GGA-PBEsol gives a neutral F vacancy (site 2 of 3) in Rb2KYF6 in P21/c (40-atom cell) a net spin magnetisation per cell of 1 Bohr magnetons and a highest spin magnetic moment among all atomic sites of 0.044 Bohr magnetons.